{"formula": "ScTiCu", "sg": "P4/nmm", "xc": "r²SCAN", "ρλ along the c-axis [10⁻¹⁶ Ω m²]": 12.95}
{"formula": "Nb2N", "sg": "P42/mnm", "xc": "r²SCAN", "ρλ along the c-axis [10⁻¹⁶ Ω m²]": 9.246}
{"formula": "CaCu2Sn", "sg": "R-3m", "xc": "r²SCAN", "ρλ along the c-axis [10⁻¹⁶ Ω m²]": 38.93}
{"formula": "V2SiSb3", "sg": "P-4m2", "case": "lattice parameters set to Ti2SiSb3 values", "xc": "GGA-PBEsol", "ρλ along the c-axis [10⁻¹⁶ Ω m²]": 30.45}
{"formula": "LaGa2Ge2", "sg": "P-3m1", "xc": "GGA-PBEsol", "ρλ along the c-axis [10⁻¹⁶ Ω m²]": 40.36}
{"formula": "Y3RhZn2", "sg": "P4/mmm", "xc": "GGA-PBEsol", "ρλ along the c-axis [10⁻¹⁶ Ω m²]": 22.11}
{"formula": "LiAuSn", "sg": "P63/mmc", "xc": "r²SCAN", "ρλ along the c-axis [10⁻¹⁶ Ω m²]": 10.30}
{"formula": "Ca2Pd3Cu", "sg": "R-3m", "case": "lattice parameters set to Ca2Pd3Ag values", "xc": "GGA-PBEsol", "ρλ along the c-axis [10⁻¹⁶ Ω m²]": 14.31}
{"formula": "Li5Se", "sg": "P-62m", "case": "lattice parameters set to Ag5Se values", "xc": "GGA-PBEsol", "ρλ along the c-axis [10⁻¹⁶ Ω m²]": 19.74}
{"formula": "Hf3Ni2Ga", "sg": "P4/mmm", "xc": "r²SCAN", "ρλ along the c-axis [10⁻¹⁶ Ω m²]": 16.45}
{"formula": "Ti2Pd3Ag", "sg": "P4mm", "xc": "r²SCAN", "ρλ along the c-axis [10⁻¹⁶ Ω m²]": 30.22}
{"formula": "HfRhCuSi2", "sg": "I-4m2", "xc": "r²SCAN", "ρλ along the c-axis [10⁻¹⁶ Ω m²]": 14.20}
{"formula": "YZr2Rh", "sg": "P4mm", "xc": "r²SCAN", "ρλ along the c-axis [10⁻¹⁶ Ω m²]": 22.77}
{"formula": "Pd2AuAl3", "sg": "P4/mmm", "case": "lattice parameters set to Pd2NiAl3 values", "xc": "r²SCAN", "ρλ along the c-axis [10⁻¹⁶ Ω m²]": 10.13}
{"formula": "Ti3Zn2Si", "sg": "P4/mmm", "case": "on the lattice of Ti3Zn2Ga", "xc": "GGA-PBEsol", "ρλ along the c-axis [10⁻¹⁶ Ω m²]": 31.59}
{"formula": "Ta3W2Ru", "sg": "P3m1", "xc": "r²SCAN", "ρλ along the c-axis [10⁻¹⁶ Ω m²]": 12.91}
{"formula": "Zr2V3Ir", "sg": "R-3m", "xc": "r²SCAN", "ρλ along the c-axis [10⁻¹⁶ Ω m²]": 18.56}
{"formula": "BaPt2Al2", "sg": "I4/mmm", "xc": "GGA-PBEsol", "ρλ along the c-axis [10⁻¹⁶ Ω m²]": 21.57}
{"formula": "Cu2PtIn", "sg": "I4/mmm", "case": "on the lattice of Rh2PtIn", "xc": "r²SCAN", "ρλ along the c-axis [10⁻¹⁶ Ω m²]": 7.918}
{"formula": "Y3Cu2Al", "sg": "P4/mmm", "xc": "r²SCAN", "ρλ along the c-axis [10⁻¹⁶ Ω m²]": 22.88}
{"formula": "CaCu3B", "sg": "P-6m2", "xc": "r²SCAN", "ρλ along the c-axis [10⁻¹⁶ Ω m²]": 6.155}
{"formula": "Sr2Pt3Sn", "sg": "R-3m", "case": "lattice parameters set to Sr2Rh3Sn values", "xc": "GGA-PBEsol", "ρλ along the c-axis [10⁻¹⁶ Ω m²]": 8.009}
{"formula": "SrTiPd2Al", "sg": "I-4m2", "case": "lattice parameters set to SrScPd2Al values", "xc": "r²SCAN", "ρλ along the c-axis [10⁻¹⁶ Ω m²]": 34.87}
{"formula": "NiAlGe", "sg": "P4/nmm", "xc": "r²SCAN", "ρλ along the c-axis [10⁻¹⁶ Ω m²]": 19.14}
{"formula": "Mo2Si", "sg": "P4/nmm", "case": "lattice parameters set to Ti2Si values", "xc": "r²SCAN", "ρλ along the c-axis [10⁻¹⁶ Ω m²]": 33.53}
{"formula": "WNi3Zn2", "sg": "P4/mmm", "xc": "r²SCAN", "ρλ along the c-axis [10⁻¹⁶ Ω m²]": 12.21}
{"formula": "BaPd2P2", "sg": "P4/mmm", "case": "lattice parameters set to CaPd2P2 values", "xc": "r²SCAN", "ρλ along the c-axis [10⁻¹⁶ Ω m²]": 18.93}
{"formula": "LaAg3Ga", "sg": "I4mm", "xc": "r²SCAN", "ρλ along the c-axis [10⁻¹⁶ Ω m²]": 13.99}
{"formula": "ordered TiPdIn0.5Ga0.5", "sg": "P-6m2", "xc": "r²SCAN", "ρλ along the c-axis [10⁻¹⁶ Ω m²]": 5.101}
{"formula": "Sc2P", "sg": "P4/nmm", "case": "lattice parameters set to Sc2As values", "xc": "r²SCAN", "ρλ along the c-axis [10⁻¹⁶ Ω m²]": 88.97}
{"formula": "InSn3", "sg": "I4/mmm", "xc": "r²SCAN", "ρλ along the c-axis [10⁻¹⁶ Ω m²]": 6.579}
{"formula": "SrZrPt2Zn2", "sg": "P-3m1", "xc": "r²SCAN", "ρλ along the c-axis [10⁻¹⁶ Ω m²]": 32.34}